Simulation summary

Formula  Space group  Theory  E_form [eV per atom]
Be1 Se2 Zn1  I-42d, tetragonal  r2SCAN meta-GGA  -0.88
B3 H1 O5  P21, monoclinic  r2SCAN meta-GGA  -2.26
In3 Rh2 Zr3  P-62m, hexagonal  r2SCAN meta-GGA  -0.70
Ni1 Pd1 Si1  P4/nmm, tetragonal  r2SCAN meta-GGA  -0.65
P4 Sr3 Y2  C2/m, monoclinic  r2SCAN meta-GGA  -1.48
TiWO5  Cc  r2SCAN+rVV10  -2.72
Ge1 Nb1 O6 Sc1  P-31m, trigonal  r2SCAN meta-GGA  -2.73
Al2 Co2 Li1 Y1  Imm2, orthorhombic  r2SCAN meta-GGA  -0.24
Bi2 Fe1 W1  C2/m, monoclinic  r2SCAN+rVV10  0.23
Pb2 S1 Se2 Sn1 Sr1 Te1  Pmmm, orthorhombic  r2SCAN+rVV10  -0.92
Cu1 Fe2 Ge1  P-3m1, trigonal  r2SCAN meta-GGA  -0.03
KTa10W40Te10  I4/m  r2SCAN meta-GGA  -0.01